Simulation summary

| Formula | Symmetry | Case | Theory | Result |
|---|---|---|---|---|
| ordered NbSe₀.₅S₀.₅ | Pmm2, no. 25 | - | PET-OMAD-S (machine-learned potential) | highest Γ-point phonon frequency of the simulation cell 347.1 cm-1; mixing enthalpy with respect to P6̄m2 NbS and P6̄m2 NbSe 3.181 meV/atom |
| Ti₂NbCuAl₄ | Pmmm, no. 47 | - | GGA-PBEsol | formation energy -0.4 eV per atom |
| CuPt-ordered In₀.₅Ga₀.₅P | R3m, no. 160 | (101̄0) biaxial strain, ε = +1% | PET-OMat-S+D3(BJ) (machine-learned potential) | ΔE vs. the undeformed cell 1.979 meV/atom; mean in-plane stress σ∥ (positive = tensile) 1.372 GPa |
| In₄RhCu | I422, no. 97 | - | MACE-MPA-0 (machine-learned potential) | lowest optical-branch frequency at the BZ center (negative for an imaginary mode) 70.54 cm-1 |
| chalcopyrite GaAs₀.₅P₀.₅ | - | - | r²SCAN | cell volume per atom 21 Å^3/atom |
| PtZnSi | F4̄3m, no. 216 | - | vdW-DF-cx | cell volume per atom 16 Å^3/atom |
| Ca₅SeS₃Te | Cm, no. 8 | - | PET-MAD-S 1.6 (machine-learned potential) | isotropic shear modulus μ (Hill approximation) 35.48 GPa; aggregate Young's modulus Y (VRH) 86.69 GPa; Poisson's ratio (Hill) 0.222; polycrystalline P-wave velocity 5.514 km s⁻¹; transverse elastic wave velocity in the polycrystal 3.297 km s⁻¹; ΘD (elastic) 368.6 K |
| Ga5PAs4 | I-4m2 | +1.6% biaxial strain in the (001) plane, other dimensions held | GGA-PBEsol | ΔE vs. the undeformed cell 5.611 meV/atom; mean in-plane stress σ∥ (positive = tensile) 2.450 GPa |